Simulation summary

With r2SCAN+rVV10, we obtain for the etch step (*Si)GeHCl2 → *SiH + GeCl2(g) (GeCl2 leaving) on Si(111) with a single hydrogen atom chemisorbed on each first-layer silicon atom (1.15 nm² surface cell) (remark: its k-points omit Γ, so the gap may be too wide) a vacuum-referenced highest occupied eigenvalue of the slab prior to the step of -5.54 eV, a slab LUMO energy vs. vacuum before the reaction step of -4.11 eV and a highest occupied eigenvalue of the reacted slab, referenced to the vacuum level, with no gas-phase products present of -5.05 eV. With r2SCAN, we obtain for the Ga-N pair (GaSi–NO) in low quartz (SiO2) (charge 0, C1 symmetry, atom: the defect's N, with 1 Si and 1 Ga as neighbours) a bond angle θ(Si-N-Ga) of 145 °. Calculations on a shorted capacitor of wurtzite Al0.75Y0.25N (0001) between N-ended TaN(111) electrodes (8 cation planes thick, ordered alloy with zigzag chains of the rarer cation, rock-salt TaN strained to fit the film, abrupt single-domain model) with r2SCAN+rVV10 (remark: not checked against measurements; the electrode is strained by up to 7.8%; an electrode reconstructed) yield an internal electric field along the film normal (positive along the polarization) of 1.7 MV/cm. Calculations on Cl on the C site (ClC) in 4H-SiC (at the h site of C, total magnetic moment 0 μ_B for q = +1 and 1 μ_B for q = 0) with HISS (remark: the spin is unsure; such values missed their lab check) yield a vertical PL energy, conduction band electron captured by the defect at q = +1 of 0.14 eV, a vertical photoionisation energy for electron release from charge state 0 of 1.62 eV, a vertical emission energy for radiative capture of a hole by the defect in charge state 0 of 2.06 eV and a vertical optical transition energy for hole ionization at q = +1 of 3.54 eV. With transition-state theory on rev-vdW-DF2//r2SCAN+rVV10, we obtain for (cyclopentadienyl)tris(dimethylamido)hafnium adsorbed on a full inhibitor layer of methanesulfonic acid (bound by MeSO3H → CH3SO3* + ½ H2; 5.4 per nm²), less one molecule per cell, on bare Cu(111) (1.48 nm² cell, gas at 10 Pa) (remark: not checked against measurements; the reference layer relaxed to a lower form; with estimated vibrations) a log10 θ_mol,eq (fractional, non-reactive) at 250 °C of -9.2. Calculations on Bi_O point defect in suspended monolayer BiOCl with HSE06 (remark: the same atoms are lower as another defect; such values missed their lab check) yield a trap level E_t − E_v (-/+) of 2.32 eV, a trap depth E_c − E_t (-/+) of 1.45 eV and a defect level ε(+1/-1) with respect to the vacuum level of -5.86 eV. Calculations on gaseous SnCl2(NH2)2 (name: diamidodichlorotin) with B2GP-PLYP-D3(BJ)//ωB97X-D3(BJ) (remark: not checked against measurements) yield a vertical ionization energy of 10.34 eV, an adiabatic ionization potential of 9.27 eV, an EA (vertical) of 0.19 eV, an EA (adiabatic) of 1.56 eV and a first VDE of the corresponding monoanion of 2.95 eV. Calculations on a Zn atom (bonded to 4 O; 3.65 Å from the defect) at an O vacancy holding one H (charge +1; as H on metal; the missing O was bonded to 2 Ga and 1 Zn; nearest metals Ga at 1.8 Å, Zn at 2.1 Å, Ga at 2.3 Å, Zn at 2.9 Å and In at 3.2 Å) in amorphous indium gallium zinc oxide with an atomic ratio of In:Ga:Zn = 2:1:2 with LAK on r2SCAN geometries (remark: such values missed their lab check; a learned potential made the glass; the sign means little, as η is near 1) yield a ⁶⁷Zn quadrupole coupling constant (C_Q) of -14.0 MHz. Calculations on a C atom (bonded to 3 H and Al; one of 2 alike) of intact adsorbed AlMe2(OiPr) on surface-hydroxylated (0001) α-Al2O3 (areal density of bridging OH = 15.3 nm⁻²) (adsorbate coverage of 0.73 per nm²) with PBEsol ΔSCF on r2SCAN+rVV10 geometries (remark: not checked against measurements) yield a C 1s binding energy shift relative to C bonded to 3 H and Al in gas-phase AlMe2(OiPr) of -2.10 eV. Calculations on the dissociation of SiH3F* into SiH3* and F* on Si-terminated hexagonal MoSi2(10-11) with harmonic transition-state theory on rev-vdW-DF2 (remark: this method missed its lab check on barriers) yield a log₁₀ of the forward rate constant k_f (s⁻¹) at 200 °C of 3.2, a log₁₀ of the forward rate constant k_f (s⁻¹) at 300 °C of 4.6, a log₁₀ of the forward rate constant k_f (s⁻¹) at 400 °C of 5.6, a log10 of the reverse rate constant in s⁻¹ at 300 °C, per site at unit coverages of 0.1 and a log₁₀ of the surface reaction probability per collision from the gas phase at 300 °C of -8.0. Calculations on Ca on the Ta site (CaTa) in B-Ta2O5 (Δμ_i = 0 for all elements, relative to the elemental phases) with r2SCAN with HSE06 band edges (remark: not checked against measurements) yield a defect formation energy with E_F halfway between the VBM and CBM of 4.40 eV and an energetically most favorable charge state, Fermi level halfway between VBM and CBM of -3 e. Calculations on the gas-phase reaction [ZnCl(OtBu)]2 → 2 ZnCl(OtBu) with a collision-limit estimate on ωB97M-V//PBE0-D3(BJ) (remark: not checked against measurements) yield an upper-limit estimate of log10(k_∞ / s⁻¹) at T = 200 °C of -2.8, an upper-limit estimate of log10(k_∞ / s⁻¹) at T = 300 °C of 1.1 and an upper-limit estimate of log10(k_∞ / s⁻¹) at T = 400 °C of 3.8. With r2SCAN + Boltzmann transport with electron-phonon scattering, we obtain for I2 La1 (space group I4/mmm) (remark: this method missed its lab check; without dispersion, so weakly bound layers or chains may lie too far apart) a phonon-limited electrical resistivity along a at 295 K of 44.9 micro-ohm cm, a phonon-limited electrical resistivity along c at 295 K of 1070 micro-ohm cm, a resistivity due to phonon scattering at T = 295 K (1/σ_avg, with σ averaged over directions) of 65.9 micro-ohm cm and an electron mean free path at 295 K, ρλ/ρ_ph of 7.27 nm. With ωB97M-V//ωB97X-D3(BJ), we obtain for the Mg⁺ + Cl + 2e⁻ channel of gas-phase MgCl electron ionization (remark: not checked against measurements) a minimum energy thermochemically required for the reaction at 0 K of 10.75 eV. With r2SCAN, we obtain for a Zn atom (bonded to 5 O at 1.95 to 2.48 Å) in amorphous In-Ga-Zn oxide (In:Ga:Zn = 1:1:4) (defect-free, quenched sample 4) (remark: such values missed their lab check; a learned potential made the glass; the sign means little, as η is near 1) a ⁶⁷Zn quadrupole coupling constant (C_Q) of 9.5 MHz and a quadrupole asymmetry parameter η of 0.90. Calculations on rhodium impurity atoms dissolved in Si2 Ti1 (space group Fddd) (rich limits from the elemental reference phases or the onset of spontaneous vacancy formation, neglecting secondary compound phases) with r2SCAN (remark: not checked against measurements) yield a Ti-rich equilibrium activation enthalpy of interstitial diffusion, with its most stable site as the zero of energy of 2.37 eV and a Si-rich equilibrium activation enthalpy of interstitial diffusion, with its most stable site as the zero of energy of 3.42 eV. Calculations on an ordered monolayer of the thiol C6H6S (R-SH → RS* + ½ H2, R = phenyl) on unmodified tungsten (110) (3.54 molecules/nm², 1 per cell) with rev-vdW-DF2 (remark: this kind of calculation missed its lab check; such changes were mostly too negative) yield a ΔΦ of -1.42 eV. Calculations on the gas-phase dissociation SiPhF3 → SiF3 + Ph with PBE0-D3(BJ)//ωB97X-D3(BJ) (remark: not checked against measurements) yield an energy required to break the bond at T = 0 K of 4.53 eV. Calculations on Pt on the Si site (PtSi) in zinc-blende SiGe (space group F-43m) (ordered compound, not a random alloy, M_tot(q = 0) = 2 μB, M_tot(q = -1) = 1 μB) with HISS + one-dimensional multiphonon theory with HSE06 coupling (remark: the same atoms are lower as another defect; the spin is unsure; a lower electronic state was found; from an extrapolated curve; other routes probably dominate; such values missed their lab check badly, and real capture can be far faster) yield a hole trapping cross-section at 300 K, direct multiphonon mechanism, trap charge -1 before capture of 4.6e-22 cm². With r2SCAN+rVV10, we obtain for Ca/Nb co-substituted ZrO2 (monoclinic, P21/c) with cation fractions of 3.12% and 6.25%, respectively (zero stress, one Zr29Nb2CaO64 special quasirandom structure (SQS)) an effective CN of Nb of 6.6, a mean bond distance of Nb to its bonded neighbours of 2.047 Å, an effective CN of Zr of 6.7, a mean bond distance of Zr to its bonded neighbours of 2.140 Å, an effective CN of Ca of 6.8 and a mean bond distance of Ca to its bonded neighbours of 2.293 Å. Calculations on B on Si's site next to a vacancy of N in β-Si3N4 (space group P63/m) (in its lowest form at each charge) with HSE06 (remark: not checked against measurements) yield a hydrostatic strain-induced shift in formation energy for charge state q = 0 at ΔV/V = -1.5% of -212 meV, a hydrostatic strain-induced shift in formation energy for charge state q = 0 at ΔV/V = +1.5% of 190 meV, a formation enthalpy change of the defect in charge state 0 with -2% equibiaxial strain in the (001) plane of -386 meV, a formation enthalpy change of the defect in charge state 0 with +2% equibiaxial strain in the (001) plane of 189 meV, a change in defect formation energy at -1% strain under uniaxial stress along [100] for charge state 0, most favorable orientation of -152 meV and a change in defect formation energy at +1% strain under uniaxial stress along [100] for charge state 0, most favorable orientation of -44 meV. With rev-vdW-DF2 with spin-orbit coupling, we obtain for AbA-BcB-AbA-BcB-stacked 4-layer WSe2 (notation starts at the bottom, capitals mark anions, charge added by symmetric dual gating, carriers thermalized at 300 K, structure kept fixed) (remark: not checked against measurements) a fraction of carriers in layer 3 from the bottom at an electron density of 1×10¹³ cm⁻² of 0.37, a fraction of carriers in layer 4 from the bottom at an electron density of 1×10¹³ cm⁻² of 0.16, a fraction of carriers in layer 1 from the bottom at an electron density of 3×10¹³ cm⁻² of 0.25, a fraction of carriers in layer 2 from the bottom at an electron density of 3×10¹³ cm⁻² of 0.24, a fraction of carriers in layer 3 from the bottom at an electron density of 3×10¹³ cm⁻² of 0.31 and a fraction of carriers in layer 4 from the bottom at an electron density of 3×10¹³ cm⁻² of 0.20. With r2SCAN, we obtain for an O atom (bonded to 3 Zn; to 4 Zn without the defect; 3.87 Å from the defect) at interstitial H (charge -1; as a hydroxyl; nearest metals Ga at 2.3 Å, Zn at 2.4 Å, Zn at 2.5 Å, Zn at 2.6 Å and Zn at 2.6 Å) in amorphous indium gallium zinc oxide with an atomic ratio of In:Ga:Zn = 1:3:6 (remark: not checked against measurements; a learned potential made the glass; metals trap two of the electrons, and in HSE06 such forms are almost never as stable as charge +1; includes a lasting rearrangement of the glass; without the cell's charged background, about 0.2 eV higher per unit of positive charge; with the core hole its sign may differ) an O 1s BE shift (initial state only) vs. mean O BE of the defect-free film of -0.13 eV and a defect-induced initial-state shift in the O 1s binding energy of the same atom of 0.02 eV. With harmonic transition-state theory on rev-vdW-DF2, we obtain for the reaction Zn(Me-amd)* → Zn* + Me-amd* on Ir(111) (Me-amd: N,N'-dimethylacetamidinate) (remark: this method missed its lab check on barriers; no saddle was found on the path) a log₁₀ of the forward rate constant k_f (s⁻¹) at 200 °C of 13.0, a log₁₀ of the forward rate constant k_f (s⁻¹) at 300 °C of 13.1, a log₁₀ of the forward rate constant k_f (s⁻¹) at 400 °C of 13.1 and a log10 of the reverse rate constant in s⁻¹ at 300 °C, per site at unit coverages of 9.7.